Computed values

Task: estimate the r2SCAN result for bcc Mo Σ5 (001) twist grain boundary containing Zn (solute on the Mo site 0.4 Å away from the interface plane, boundary area of 0.99 nm² per solute atom) (remark: this method missed its lab check).
Answer: energy of the segregated solute minus that of the solute on a substitutional site in bulk Mo -0.56 eV